| compound | space group | system | theory | remark | formation energy [eV] |
|---|---|---|---|---|---|
| Cd2SSe | P-4m2 | neutral Cd vacancy, 32-atom cell, from the pure elements | GGA-PBEsol | doubtful: it includes the strain energy of another functional's geometry | 3.77 |
| CdZnSSe | Pmc21 | neutral Se-on-S antisite, 32-atom cell, from the pure elements | GGA-PBEsol | - | 0.19 |
| CGeSi₂ | P3m1, No. 156 | neutral Ge monovacancy, vs. pure elements, 36 atoms/cell | GGA-PBE | doubtful: it includes the strain energy of another functional's geometry | -2.04 |
| C₂Hf₂NNb₂P | I4/mmm, No. 139 | neutral P monovacancy, vs. pure elements, 32 atoms/cell | r²SCAN | - | -0.38 |
| orthorhombic H₂NNa | - | neutral interstitial Na, vs. pure elements, 32 atoms/cell | r²SCAN | - | 0.96 |
| titanium nickel aluminum phosphide Ti₂Ni₂AlP | R3m, No. 160 | neutral Ti monovacancy (10-fold site), vs. pure elements, 24 atoms/cell | GGA-PBE | - | 3.65 |
| AsGa₄N₂P | P3m1, No. 156 | neutral N monovacancy (site 2 of 2), vs. pure elements, 32 atoms/cell | GGA-PBE | - | 1.46 |
| ordered W₀.₅Mo₀.₅Se₁.₅Te₀.₅ | P3m1, No. 156 | neutral Se-on-Te antisite, vs. pure elements, 24 atoms/cell | GGA-PBE | doubtful: it includes the strain energy of another functional's geometry | -1.09 |
| indium arsenide InAs | P3m1, No. 156 | neutral In monovacancy, +2% biaxial (0001) strain, 36-atom supercell, In-rich conditions | MACE-MPA-0 (machine-learned potential) | - | 2.13 |
| intermetallic Ru₃IrNi₂Al₆ | P4mm, No. 99 | neutral Al monovacancy (next to 6 Al, 2 Ir, 2 Ni and 4 Ru), vs. pure elements, 24 atoms/cell | GGA-PBEsol | - | 3.87 |
| cobalt nickel silicide Co₃NiSi₈ | Pm3̄m, No. 221 | neutral Co monovacancy, vs. pure elements, 24 atoms/cell | LDA | doubtful: it includes the strain energy of another functional's geometry | 3.09 |
| tantalum titanium silicide TaTiSi₂ | Cmmm, No. 65 | neutral Ta monovacancy, vs. pure elements, 32 atoms/cell | GGA-PBE | - | 1.64 |
| cristobalite-type BO₄P | - | neutral P monovacancy, vs. pure elements, 48 atoms/cell | PBE+D3(BJ) | doubtful: it includes the strain energy of another functional's geometry | 15.34 |
| barium zinc oxide Ba₂ZnO₃ | C2/c, No. 15 | neutral O monovacancy (site 3 of 4), vs. pure elements, 24 atoms/cell | GGA-PBEsol | - | 4.17 |
| HfZr2TiSi4 | Pm | neutral Si vacancy (site 1 of 4), 32-atom cell, from the pure elements | r2SCAN+D3(BJ)-ATM | - | 2.92 |
| Bi₂O₂Se | I4/mmm, No. 139 | neutral interstitial Se, vs. pure elements, 25 atoms/cell | GGA-PBEsol | - | 2.31 |
| tin oxide SnO₂ | I4/m, No. 87 | neutral Li in an interstitial position, 36-atom simulation cell, O-rich chemical potentials | MACE-MPA-0+D3(BJ) (machine-learned potential) | - | -2.61 |
| Cu5AuSn2 | Amm2 | neutral Sn-on-Cu antisite (site 3 of 3), 32-atom cell, from the pure elements | r²SCAN | - | 1.41 |
| Mg2GaAl3O8 | P1 | neutral Mg vacancy (site 2 of 2), 28-atom cell, from the pure elements | GGA-PBEsol | doubtful: it relaxed to a cell whose proportions differ from the given one's by over 8% | 8.62 |
| 1T-Se₂Ti | P3̄m1, No. 164 | neutral Li in an interstitial position, 27-atom simulation cell, Se-rich chemical potentials | LDA | doubtful: it includes the strain energy of another functional's geometry | -1.80 |
| indium gallium antimonide In₂GaSb₃ | P3m1, No. 156 | neutral In-on-Sb antisite (next to 4 In), vs. pure elements, 24 atoms/cell | GGA-PBE | doubtful: it includes the strain energy of another functional's geometry | 1.22 |
| monoclinic O₂Zr | - | neutral Zr monovacancy, 24-atom simulation cell, Zr-rich chemical potentials | r²SCAN | - | 17.27 |
| titanium nickel germanide TiNiGe | Pnma, No. 62 | neutral H in an interstitial position, vs. pure elements, 24 atoms/cell | MACE-MPA-0 (machine-learned potential) | - | 0.03 |
| CHfNTi | R3m, No. 160 | neutral C monovacancy (next to 6 Ti), vs. pure elements, 32 atoms/cell | GGA-PBE | doubtful: it includes the strain energy of another functional's geometry | 0.98 |